[r2SCAN meta-GGA] Sn₃Pd₂RuMg₃ (11-20) (P-62m), 2 Sn termination above RuPd₂: work function Φ = 4.5 eV
[r2SCAN meta-GGA] V₃As₂ (210) (P4/m), V termination above 2 V and VAs₂: work function Φ = 3.8 eV
[r2SCAN meta-GGA] GaTi₃C₂ MAX phase (10-10), a half layer of TiGa termination above TiC: work function Φ = 4.2 eV
[r2SCAN meta-GGA] Al₂AuPtTi₂ (0001) (P-6m2), Ti termination above PtAl: work function Φ = 3.3 eV
[r2SCAN meta-GGA] Be₁₇Nb₂ (10-11) (R-3m), a half layer of Be termination above 2 Be: work function Φ = 4.7 eV
[r2SCAN meta-GGA] Co₃ScB₂ (0001) (P6/mmm), 3 Co termination above ScB₂: work function Φ = 4.5 eV
[r2SCAN meta-GGA] Ruddlesden–Popper V₃Sr₄O₁₀ (101), O termination above VO, O, VO, O and Sr: work function Φ = 4.1 eV
[r2SCAN meta-GGA] Fe₅SiB₂ (001) (I4/mcm), Si termination above 2 Fe: work function Φ = 4.9 eV
[r2SCAN meta-GGA] CrTiC (0001) (P-62m), Ti₃C termination above Cr₃C₂: work function Φ = 3.6 eV
[r2SCAN meta-GGA] Au₅Sr (11-21) (P6/mmm), SrAu₄ termination above Au: work function Φ = 4.0 eV
[r2SCAN meta-GGA] AgIrY₂C (001) (P4/mmm), a half layer of IrAg termination above Y₂C: work function Φ = 3.7 eV
[r2SCAN meta-GGA] RhIr5B4 (C2/m), (20-1) surface, ending in half a plane of Rh over IrB: work function Φ = 4.8 eV
[r2SCAN meta-GGA] Mo₃W₂V₂ (001) (C2/m), a half layer of Mo termination above V: work function Φ = 3.7 eV
[r²SCAN+rVV10] Sn₂InSb (112) (I-42d), InSb termination above 2 Sn: work function Φ = 4.1 eV
[r2SCAN meta-GGA] Al₃IrY₁₀ (0001) (P6₃/mmc), a half layer of Y termination above 3 Y: work function Φ = 2.9 eV
[r2SCAN meta-GGA] Al₃Pd₂Ca (11-20) (P6/mmm), a half layer of Al termination above Al: work function Φ = 4.5 eV
[r2SCAN meta-GGA] Cu₂BaSb₂ (101) (I4/mmm), a half layer of Ba termination above Cu, Sb and Cu: work function Φ = 3.5 eV
[r2SCAN meta-GGA] PtBaP (100) (P2₁3), BaPt termination above P: work function Φ = 2.6 eV
[r2SCAN meta-GGA] Ni₂HoGe₂ (101) (I4/mmm), Ho termination above Ni: work function Φ = 2.7 eV
[r2SCAN meta-GGA] AlYGe (001) (Cmcm), YGe termination above Al: work function Φ = 3.6 eV
[r2SCAN meta-GGA] Heusler InCu₂Y (110) (Fm-3m), InCu2Y termination above InCu2Y: work function Φ = 3.6 eV
[r2SCAN meta-GGA] quaternary Heusler GaCoFeCr (111), a half layer of Fe termination above Cr: work function Φ = 4.0 eV
[r²SCAN+rVV10] In5Bi2Te (Cm), (010) surface, ending in In2Bi2 over In3Te: work function Φ = 4.2 eV
[r2SCAN meta-GGA] Al₃Au₂Sr (11-3) (C2/m), Au termination above Al: work function Φ = 3.8 eV
[r2SCAN meta-GGA] Ti₄C₃O (0001) (R-3m), a half layer of O termination above Ti: work function Φ = 4.5 eV
[r2SCAN meta-GGA] Ni₂LaSi (10-11) (R-3m), Si termination above Ni: work function Φ = 4.4 eV
[r2SCAN meta-GGA] AgHf₂ (103) (I4/mmm), AgHf2 termination above AgHf2: work function Φ = 4.1 eV
[r2SCAN meta-GGA] LaCo4B4 (P42/n), (100) surface, ending in Co over Co and B: work function Φ = 5.4 eV
[r2SCAN meta-GGA] Ir₃Ba₂O₉ (110) (I23), O termination above Ir: work function Φ = 4.3 eV
[r2SCAN meta-GGA] brownmillerite GaMnCa₂O₅ (110) (Ima2), a half layer of Mn termination above CaO: work function Φ = 3.0 eV
[r2SCAN meta-GGA] Ir₂Mg₂Ge (011) (Immm), Ge termination above Ir: work function Φ = 4.3 eV
[r²SCAN+rVV10] strontium subnitride (10-110) (R-3m), Sr termination above N: work function Φ = 2.6 eV